Simulation summary

EuAl2Ge2 [P-3m1] was studied in HSE12, where its calculated band gap equals 0.00 eV. A neutral missing Pt atom (v(Pt)) (next to 2 Ni and 7 Y) in NiPt₂Y₃ [P2₁/m] (24-atom host supercell, chemical potentials taken from the elemental phases) was studied in r²SCAN+rVV10, where its formation energy equals 3.14 eV. Within BEEF-vdW, the (10-11) surface of Pt2CuIn4 [R-3m] (3.7 Å film) is found to have a work function of 4.14 eV. A sheet of Mo₄S₅Se₂Te [Pm] (layer number N = 1) was studied in SCAN+rVV10 (remark: doubtful), where its ionization energy equals 5.49 eV. Rh₅Sc₆Ge [Immm] was studied in GGA-PBEsol, where its elastic Debye temperature equals 350.0 K. Within GGA-PBEsol, substitutional Bi on the Sc site (Bi(Sc)) in rocksalt scandium monosulfide (1 in every 27 substituted) (remark: doubtful) is found to have a substitution energy of 5.49 eV. Al₄Pt₅PdCa₂ [Cmmm] was studied in LDA, where its calculated band gap equals 0.00 eV. Within HSE12, the (101̄0) surface plane of NiPdF₆ [R3̄] (5.7 Å thick film) is found to have an electron affinity of 8.17 eV.